Computed values

Crystal	Case	Functional	Remark	Adsorbate binding energy E_b (more negative = stronger binding) [eV]
SiH4/a-InGaZnO4, clean amorphous surface	associative (non-dissociative) adsorption at 0.86 nm⁻²	RPBE-D3//r2SCAN+rVV10	not checked against measurements; one small patch, and a learned potential made the glass; at best metastable, as a reacted form is lower in r2SCAN+rVV10	-0.50
SiMe2(NMe2)2 adsorbed on hydroxylated hexagonal La2O3(0001), with 10.0 OH per nm²	associative (non-dissociative) adsorption at 0.83 nm⁻²	ωB97M-V//r2SCAN+rVV10	not checked against measurements; one of several forms of this termination; the surface is metastable, as it has a lower form	-0.97